r2SCAN meta-GGA gives Rb3Na6Sb2AsO12 [No. 23] an electron effective mass m* of 0.50 m_e.
TM gives a 2D slab of BiSbTe3 [No. 31] (thickness of 2 layers) an electron effective mass m* of 0.14 m_e.